DFT results

[DFT (r2SCAN)] ZnTe (zinc telluride), P atom occupying a Te lattice site (P_Te), ground-state structure at each charge state q (remark: not checked against measurements): elastic dipole P at charge -1, Fermi level at the valence band maximum, with Pij = P δij (positive for expansion of the host) = -6.7 eV
[ωB97M-V/SMD//B3LYP-D4] Si–N bond scission by NH4⁺/HF2⁻ in water for the Si(NHSiH3)(NH2)2-NHSiH3 cluster model of silicon nitride, associative mechanism, 3 additional explicit waters, preformed etchant complex at 1 mol/L (remark: this method missed its lab check; in ωB97M-V/SMD it lies below a neighboring minimum, so is no barrier from that side): ΔG(isolated reactants → H-transfer TS4) at 25 °C = -21.5 kJ/mol
[PBEsol on HSE06 geometries] GaN (gallium nitride), Li–S defect pair (Li_Ga–S_N), q = 0, S = 1/2, approximate Cs symmetry: sum of Ga atomic spin populations = 0.01 electrons, sum of Li atomic spin populations = 0.02 electrons, sum of N atomic spin populations = 0.94 electrons, sum of S atomic spin populations = 0.03 electrons
[DFT (r2SCAN)] NiSi (nickel silicide) in Pnma, freestanding (010) thin film (t = 1.17 nm), 7 atomic layers thick, top surface covered by an ordered chlorine overlayer at 3.5 atoms nm⁻², T = 300 K, current ∥ [100], from atomic-sphere projections: layer-resolved ballistic conductance fraction (layer 6 from the top, mixed Ni–Si plane) = 14.0 %, layer-resolved ballistic conductance fraction (layer 7 from the top, mixed Ni–Si plane) = 18.9 %
[ωB97M-V/SMD//B3LYP-D4] aqueous-phase scission of the Si-O linkage by OH⁻ in the Si(CH3)(OH)2-OSiH3 cluster representing an organosilicate low-κ dielectric, without additional explicit water molecules, etchant 1 mol L⁻¹, associative route (remark: this method missed its lab check; with so few waters the separated reactants lie too high, so the etchant seems too reactive): ΔGRC relative to isolated reactants (T = 25 °C) = -47.0 kJ/mol, Gibbs free energy change at 25 °C from the separated reactants to transition state 1 (Si-O bond-forming step) = 9.4 kJ/mol, Gibbs free energy of the intermediate (adduct) relative to the separated reactants at 25 °C = -20.0 kJ/mol, free energy of the second transition state (Si–O bond breaking) relative to the isolated reactants at 25 °C = -10.1 kJ/mol, ΔG of the product complex vs. separated reactants (25 °C) = -44.2 kJ/mol
[r2SCAN+rVV10] a single Mo adatom on Al(111) with Zr in a quarter of its top layer (remark: functionals disagree on its spin; the added element's arrangement is assumed): nearest-neighbour distance to Al at the saddle point for the most facile hop = 2.50 Å, Δz from the clean surface's topmost atom, at the saddle point of the hop with the lowest activation energy = 1.80 Å, net atomic charge from Bader analysis at the saddle of the easiest hop = -0.64 e, magnitude of the Hirshfeld atomic spin population N↑ − N↓ of the adatom at the easiest hop's saddle point = 3.65 Bohr magnetons
[r2SCAN+rVV10//rev-vdW-DF2] Mo(PF3)4 on Mo/N-terminated β-Mo2N(001) (remark: the same calculation in rev-vdW-DF2 missed its lab check; some starts fell apart, so it may be short-lived): formation energy relative to Mo(s), HF(g), PH3(g) and H2(g) = -11.41 eV
[RPBE] diffusion of Sn along the Cu(111)–TaN(0001) coincidence boundary, with N-terminated WC-type TaN, 4:3 lattice match, 30° rotation, strains of -0.6% and -0.6% in TaN (remark: the same calculation in r2SCAN missed its lab check; an idealized interface): total activation energy for diffusion along [-101] = 0.79 eV, total activation energy for diffusion along [1-21] = 0.79 eV, minimum activation energy over directions, referenced to bulk diffusion = -0.67 eV, activation enthalpy of s·δ·Dgb relative to volume diffusion, lowest-energy direction = -0.76 eV
[DFT (r2SCAN)] amorphous Ga-Zn oxide (Ga:Zn = 2:1), O atom (bonded to 2 Ga and 1 Zn; 3.20 Å from the defect) (the lower in coupling of 2 such) at an O vacancy (charge +2; the missing O was bonded to 3 Ga; nearest metals Ga at 1.9 Å, Ga at 1.9 Å, Ga at 2.1 Å, Ga at 3.2 Å and Zn at 3.5 Å) (remark: such values missed their lab check; a learned potential made the glass; includes a lasting rearrangement of the glass; the sign means little, as η is near 1): oxygen-17 quadrupolar coupling C_Q = -5.46 MHz, quadrupole asymmetry parameter η = 0.92
[DFT (r2SCAN)] amorphous In-Ga-Zn oxide (In:Ga:Zn = 2:1:1), In atom (neighbours O at 2.08, 2.10, 2.18, 2.25, 2.30 and 2.55 Å; nearest metal Ga at 3.11 Å; 2.35 Å from the defect) at an O vacancy with one H 2.4 Å away (charge 0; as H on metal; the missing O was bonded to 1 In and 2 Ga; the metals nearest to the vacant site are In at 1.8 Å, In at 2.4 Å, Ga at 2.6 Å, Zn at 3.0 Å and Ga at 3.5 Å) (remark: a learned potential made the glass; this form is never the stable one in HSE06): s-orbital spin population in the atom's PAW sphere = 0.000 electrons, l = 1 projected spin population in the atom's PAW augmentation sphere = 0.002 electrons, atomic d spin population ρd within the PAW radius = 0.005 electrons
[harmonic transition-state theory on r2SCAN+rVV10//rev-vdW-DF2] the reaction SiHI3* → SiHI2* + I* on Si/Ti-terminated C54-TiSi2(131) (axes a < b < c) (remark: the same calculation in rev-vdW-DF2 missed its lab check on barriers; it probably has a faster way to split; further bonds break past the saddle): log10 kf(200 °C) in s⁻¹ = 12.0, log10 kf(300 °C) in s⁻¹ = 12.2, log10 kf(400 °C) in s⁻¹ = 12.2, 300 °C reverse rate constant per site at unit coverages, log10(k/s⁻¹) = 2.3, log10 of the reactive uptake coefficient per gas-surface collision at T = 300 °C = 0.0
[PBEsol on HSE06 geometries] monoclinic Ga2O3, Os atom occupying a Ga lattice site (Os_Ga), charge +2, spin 3/2, on the Ga site with 6 O at a mean 2.00 Å, about Cs symmetry, nucleus: Ga with 6 O at 1.90 to 2.19 Å, 3.14 Å from the atom with the most spin, mean of 2 alike (remark: the isotropic part lacks core polarization): isotropic hf interaction constant a of ⁶⁹Ga = 43.2 MHz, ⁶⁹Ga anisotropic hyperfine parameter b (A∥ = a + 2b) = 1.84 MHz